{"compound": "vacant Ga site near the interface of pseudomorphic Al0.5Ga0.5N on GaN(0001)", "system": "d = 3.6 Å from interface 1 into GaN, (0001) Ga-face of GaN abutting Al0.5Ga0.5N, NN: 4 N", "method": "DFT-HSE06", "remark": "one site in one model; a metastable level; the defect moves or rebonds away from this site; a broken-symmetry spin state; this method missed its lab check; includes rebonding", "vertical charge transition level above the GaN VBM (charge +2 → +1) [eV]": 2.00, "Franck-Condon shift in the final state of the +2 → +1 charge transition [eV]": 1.06, "configuration coordinate displacement ΔQ for the +2/+1 transition [amu^½ Å]": 12.0}
{"compound": "a Ga vacancy near the interface of pseudomorphic Al0.25Ga0.75N on GaN(0001)", "system": "1.0 Å into the Al0.25Ga0.75N from interface 2, the N face, (000-1), of GaN against Al0.25Ga0.75N, at a site bonded to 4 N", "method": "DFT-HSE06", "remark": "one site in one model; a metastable level; the defect moves or rebonds away from this site; not converged with the cell's size; this method missed its lab check; includes rebonding", "vertical charge transition level above the GaN VBM (charge +3 → +2) [eV]": 2.10, "Franck-Condon shift in the final state of the +3 → +2 charge transition [eV]": 1.09, "vertical charge transition level above the GaN VBM (charge +2 → +3) [eV]": -0.11, "Franck-Condon shift in the final state of the +2 → +3 charge transition [eV]": 1.12, "configuration coordinate displacement ΔQ for the +3/+2 transition [amu^½ Å]": 4.3}